First-principles data

Formula	Space group	Theory	Energy separation ΔE to the next valence band [eV]
BaSbF5	Pbcm	DFT-r2SCAN	0.05